Simulation summary

At the r2SCAN+rVV10 level, ZnPdCl6 (space group P-31c) shows an E_form of -0.93 eV/atom.
At the r²SCAN level, orthorhombic Fe3CoP2 (space group Pmc21, #26) shows an E_form of -0.30 eV/atom.
At the r²SCAN level, hexagonal CaCuSb (space group P63/mmc, #194) shows an E_form of -0.79 eV/atom.
According to r²SCAN, Pm2O3 (space group C2/m) has an E_form of -3.66 eV/atom.
At the r2SCAN+U level, Ca2CrRuO6 (space group P21/c) shows an E_form of -2.48 eV/atom.
At the r2SCAN+rVV10 level, monoclinic FeSbO2At (space group P21/m, #11) shows an E_form of -0.97 eV/atom.
At the r2SCAN+rVV10 level, tetragonal MgHgSn2As4 (space group I-4, #82) shows an E_form of -0.22 eV/atom.
According to r²SCAN, monoclinic PtAu2 (space group C2/m, #12) has an E_form of 0.03 eV/atom.
At the r²SCAN level, orthorhombic Hf4AlN2 (space group Cmcm, #63) shows an E_form of -1.23 eV/atom.
At the r2SCAN+rVV10 level, trigonal KPbPmBr6 (space group P-31c, #163) shows an E_form of -1.73 eV/atom.
According to r²SCAN, monoclinic Mg8CoGa2 (space group C2/m, #12) has an E_form of -0.02 eV/atom.
At the r²SCAN level, tetragonal TaCrIr2 (space group P4/mmm, #123) shows an E_form of -0.54 eV/atom.
According to r²SCAN, trigonal BaCaAu2Ge2 (space group P-3m1, #164) has an E_form of -0.72 eV/atom.
At the r2SCAN+rVV10 level, trigonal Ba3Ag2Zn2Sb4 (space group P-3m1, #164) shows an E_form of -0.77 eV/atom.
According to r²SCAN, hexagonal YV6Sn2Ge4 (space group P6/mmm, #191) has an E_form of -0.39 eV/atom.
According to r²SCAN, K2CdZn2O4 (space group C2/m) has an E_form of -1.46 eV/atom.
According to r²SCAN, monoclinic Ni6IrZn3 (space group P21/m, #11) has an E_form of -0.13 eV/atom.
According to r²SCAN, RbRhF4 (space group C2/c) has an E_form of -2.27 eV/atom.
At the r²SCAN level, rhombohedral CaAg2Au4Sn (space group R-3m, #166) shows an E_form of -0.27 eV/atom.
According to r²SCAN, orthorhombic LaFeAl4 (space group Pmma, #51) has an E_form of -0.38 eV/atom.
At the r²SCAN level, TaV2Ga (space group P4/mmm) shows an E_form of -0.22 eV/atom.
According to r²SCAN, orthorhombic YCr2B6 (space group Immm, #71) has an E_form of -0.55 eV/atom.
According to r²SCAN, monoclinic Sr2CoPN (space group P21/m, #11) has an E_form of -0.88 eV/atom.
According to r²SCAN, tetragonal La2Co3NiP4 (space group P-4m2, #115) has an E_form of -0.98 eV/atom.
According to r²SCAN, CaNiSiN (space group P4/nmm) has an E_form of -1.01 eV/atom.
According to r²SCAN, monoclinic CuNiSe4 (space group P21/c, #14) has an E_form of -0.23 eV/atom.
At the r2SCAN+rVV10 level, trigonal CsRb2Bi2Cl9 (space group P-3m1, #164) shows an E_form of -1.75 eV/atom.
According to r2SCAN+rVV10, orthorhombic NpBr2Cl2 (space group Cmmm, #65) has an E_form of -1.87 eV/atom.
At the r²SCAN level, cubic Bi12ZnO20 (space group I23, #197) shows an E_form of -1.22 eV/atom.
According to r2SCAN+rVV10, orthorhombic CsErCdTe3 (space group Cmcm, #63) has an E_form of -1.29 eV/atom.
According to r2SCAN+U, triclinic Co3(SeO3)3·H2O (space group P-1, #2) has an E_form of -1.12 eV/atom.
At the r2SCAN+U level, BiCr2GeO8 (space group Cmmm) shows an E_form of -1.75 eV/atom.